crystal	space group	functional	remark	mixing enthalpy with respect to P4/nmm HfTe and P4/nmm HfSe [meV/atom]
Hf₂TeSe	Imma, orthorhombic	PET-OMAD-S (machine-learned potential)	doubtful: it includes the strain energy of another functional's geometry	0.230